At the HSE06-D3(BJ)//r2SCAN+rVV10 level, the reaction In* + 3 HCl(g) + 2 N2H4(g) → In vacancy holding 3 H + InCl3(N2H4)2(g) at a top In atom (originally bonded to 5 O) on pristine bixbyite In2O3(111) surface (1.78 nm² cell) (remark: not checked against measurements) shows an overall reaction energy per atom removed of -3.76 eV.

At the r2SCAN+rVV10 level, the reaction La* + 3 F* + 3 Sn(acac)2(g) → La vacancy + La(acac)3(g) + 3 SnF(acac)(g) at a top La atom (originally bonded to 9 F) on LaF3(0001) surface (1.33 nm² cell) (remark: this method missed its lab check on which materials etch) shows an overall reaction energy per atom removed of 4.98 eV.

According to HSE06-D3(BJ)//r2SCAN+rVV10, the reaction Al* + 3 F* + en(g) → Al vacancy + AlF3(en)(g) (en = ethylenediamine) at a top Al atom (originally bonded to 3 O and 3 F) on fluorinated α-Al2O3(0001) with 15.3 F/nm² (1.37 nm² cell) (remark: not checked against measurements) has an overall reaction energy per atom removed of 2.51 eV.

At the ωB97M-V//r2SCAN+rVV10 level, the reaction Zr* + 4 F* + 4 SiCl4(g) → ZrCl4(g) + 4 SiFCl3(g) at the added Zr atom (originally bonded to 6 F) on β-ZrF4(100) slab with one ZrF4 unit added (1.54 nm² cell) (remark: r2SCAN+rVV10 missed its lab check on which materials etch) shows an overall reaction energy per atom removed of 0.83 eV.

At the rev-vdW-DF2//r2SCAN+rVV10 level, the reaction Hf* + 4 F* + Hhfac(g) → Hf vacancy + HfF3(hfac)(g) + HF(g) at a top Hf atom (originally bonded to 6 F) on non-crystalline HfF4 (1.39 nm² cell) (remark: r2SCAN+rVV10 missed its lab check on which materials etch; one site of one small amorphous model) shows an overall reaction energy per atom removed of 2.21 eV.

According to rev-vdW-DF2//r2SCAN+rVV10, the reaction Zr* + 4 F* + HNMe2(g) → ZrF3(NMe2)(g) + HF(g) at the added Zr atom (originally bonded to 6 F) on β-ZrF4(100) slab with one ZrF4 unit added (1.54 nm² cell) (remark: r2SCAN+rVV10 missed its lab check on which materials etch) has an overall reaction energy per atom removed of 2.42 eV.

According to HSE06-D3(BJ)//r2SCAN+rVV10, the reaction Al* + 3 F* + 2 CO(g) → AlF3(CO)2(g) at the added Al atom (originally bonded to 5 F) on α-AlF3(01-12) with one extra AlF3 formula unit (1.92 nm² cell) (remark: not checked against measurements) has an overall reaction energy per atom removed of 2.12 eV.

According to HSE06-D3(BJ)//r2SCAN+rVV10, the reaction Hf* + 4 Cl* + PMe3(g) → Hf vacancy + HfCl4(PMe3)(g) at a top Hf atom (originally bonded to 4 O and 3 Cl) on chlorinated monoclinic HfO2(-111), with 9.2 Cl per nm² (1.31 nm² cell) (remark: not checked against measurements; includes the strain of a crowded layer; may include a rearrangement of the surface) has an overall reaction energy per atom removed of 0.73 eV.

According to ωB97M-V//r2SCAN+rVV10, the etch reaction NiCl2(s) + pyridine(g) → NiCl2(py)(g) (py = pyridine) of NiCl2 (bulk) (space group R-3m) (remark: only r2SCAN+rVV10 has a lab check's verdict) has an overall reaction energy per atom removed of 1.17 eV.

At the rev-vdW-DF2//r2SCAN+rVV10 level, the reaction Y* + 3 F* + H(Me2amd)(g) → Y vacancy + YF2(Me2amd)(g) + HF(g) (Me2amd = N,N'-dimethylacetamidinate) at a top Y atom (originally bonded to 8 F) on YF3(010) surface (1.66 nm² cell) (remark: r2SCAN+rVV10 missed its lab check on which materials etch) shows an overall reaction energy per atom removed of 5.61 eV.

According to rev-vdW-DF2//r2SCAN+rVV10, the reaction Hf* + 4 F* + 3 SiCl4(g) → Hf vacancy + HfFCl3(g) + 3 SiFCl3(g) at a top Hf atom (originally bonded to already come out onto the surface, 6.3 Å from its site, and has 6 F) on F-covered monoclinic HfO2(-111), 18.3 F atoms/nm² (in a rebuilt form of the surface, 1.31 nm² cell) (remark: r2SCAN+rVV10 missed its lab check on which materials etch; the surface has many rebuilt forms, and lower ones may exist; the surface is metastable, as it has a lower form) has an overall reaction energy per atom removed of 1.44 eV.

At the RPBE//r2SCAN+rVV10 level, the reaction Y* + 3 F* + 2 HCl(g) → Y vacancy + YFCl2(g) + 2 HF(g) at a top Y atom (originally bonded to 3 O and 3 F) on fluorinated bixbyite Y2O3(111), F areal density 3.1 × 10¹⁴ cm⁻² (1.94 nm² cell) (remark: r2SCAN+rVV10 missed its lab check on which materials etch) shows an overall reaction energy per atom removed of 6.24 eV.